DFT (r2SCAN) gives IrTa (Pmma, no. 51) (remark: not checked against measurements; the lattice has imaginary phonons at 295 K in one or more functionals) an areal ballistic conductance for transport normal to the (111) plane of 0.956 ×10¹⁵ S/m² and an average Sharvin conductance per unit area over all plane orientations of 0.844 ×10¹⁵ S/m².